We ran r²SCAN+rVV10 on wurtzite GaN with Sc on 8.33% of the cation sites (stress-free, one quasi-random Ga44Sc4N48 cell) (remark: this method missed its lab check) and found that its optical permittivity perpendicular to c is 5.49 and its optical permittivity along c is 5.65.
When (Zn, Zr)-codoped w-Al$_{0.75}$Sc$_{0.25}$N with Zn on 4.17% and Zr on 4.17% of cation sites (zero external stress, random alloy modelled by one Al$_{32}$Sc$_{12}$Zr$_2$Zn$_2$N$_{48}$ SQS) is calculated with DFT-PBEsol (remark: the same calculation in r2SCAN+rVV10 missed its lab check), the optical permittivity perpendicular to c is 5.48 and the optical permittivity along c is 5.79.
When wurtzite AlN with hafnium substituted on 6.25% of cation sites and a compensating cation-vacancy concentration of 2.08% of cation sites ((0001) growth plane, -1% biaxial strain, disorder represented by a single quasi-random Al$_{44}$Hf$_3$N$_{48}$ supercell) is calculated with DFT-PBEsol (remark: the same calculation in r2SCAN+rVV10 missed its lab check), the optical permittivity perpendicular to c is 4.76 and the optical permittivity along c is 5.01.
We ran DFT-PBEsol on wurtzite AlN with Li on 8.33% of the cation sites and Si on 16.7% of the cation sites (stress-free, one quasi-random Al36Si8Li4N48 cell) (remark: the same calculation in r2SCAN+rVV10 missed its lab check) and found that its optical permittivity perpendicular to c is 4.59 and its optical permittivity along c is 4.79.
When (Zn, Mo)-codoped w-GaN with Zn on 6.25% and Mo on 2.08% of cation sites (zero external stress, random alloy modelled by one Ga$_{44}$Zn$_3$MoN$_{48}$ SQS) is calculated with DFT (LDA) (remark: the same calculation in r2SCAN+rVV10 missed its lab check), the optical permittivity perpendicular to c is 6.05 and the optical permittivity along c is 6.36.
When wurtzite ZnO with Na on 8.33% of the cation sites and In on 8.33% of the cation sites (stress-free, one quasi-random Zn40Na4In4O48 cell) is calculated with DFT-r2SCAN (remark: the same calculation in r2SCAN+rVV10 missed its lab check), the optical permittivity perpendicular to c is 4.43 and the optical permittivity along c is 4.48.
We ran DFT-HSE06 on (Zn, Ti)-codoped w-Al$_{0.67}$Sc$_{0.33}$N with Zn on 4.17% and Ti on 4.17% of cation sites (zero external stress, random alloy modelled by one Al$_{28}$Sc$_{16}$Ti$_2$Zn$_2$N$_{48}$ SQS) (remark: the same calculation in r2SCAN+rVV10 missed its lab check) and found that its optical permittivity perpendicular to c is 4.92 and its optical permittivity along c is 5.21.
When wurtzite GaN with 4.17% Dy on the cation sublattice (zero external stress, random alloy modelled by one Ga$_{46}$Dy$_2$N$_{48}$ SQS) is calculated with DFT (LDA) (remark: the same calculation in r2SCAN+rVV10 missed its lab check), the optical permittivity perpendicular to c is 5.79 and the optical permittivity along c is 5.95.
We ran r²SCAN+rVV10 on wurtzite AlN with 50% Ga on the cation sublattice (zero external stress, random alloy modelled by one Al$_{24}$Ga$_{24}$N$_{48}$ SQS) (remark: this method missed its lab check) and found that its optical permittivity perpendicular to c is 4.73 and its optical permittivity along c is 4.90.
When w-Al$_{0.75}$Sc$_{0.25}$N with Mg at 18.8% of the metal sites and charge-balancing vacancies at 6.25% of the N sites (zero external stress, random alloy modelled by one Al$_{27}$Sc$_{12}$Mg$_9$N$_{45}$ SQS) is calculated with DFT-r2SCAN (remark: the same calculation in r2SCAN+rVV10 missed its lab check), the optical permittivity perpendicular to c is 4.93 and the optical permittivity along c is 5.36.
When wurtzite Al0.75Sc0.25N with B on 8.33% of the cation sites ((0001) film at -2% biaxial strain, one quasi-random Al32Sc12B4N48 cell) is calculated with DFT-r2SCAN (remark: the same calculation in r2SCAN+rVV10 missed its lab check), the optical permittivity perpendicular to c is 4.86 and the optical permittivity along c is 5.06.
We ran DFT (LDA) on wurtzite AlN with 16.7% Gd on the cation sublattice ((0001) growth plane, -2% biaxial strain, disorder represented by a single quasi-random Al$_{40}$Gd$_8$N$_{48}$ supercell) (remark: the same calculation in r2SCAN+rVV10 missed its lab check) and found that its optical permittivity perpendicular to c is 5.21 and its optical permittivity along c is 5.37.